Simulation summary

Calculations on an As dangling bond (backed by one As, one Ga and one In) with added S near the interface of Al₂O₃ on As-terminated In₀.₅Ga₀.₅As(001) (0.9 Å into the In₀.₅Ga₀.₅As from its upper (001) interface with Al₂O₃, arsenic-terminated (interface 1)) with TASK (remark: one site in one model; shallow levels aren't counted; a lower structure may be missing; the passivant also bonds to other atoms) yield a thermodynamically stable charge state for all Fermi levels in the In₀.₅Ga₀.₅As gap of -1 e.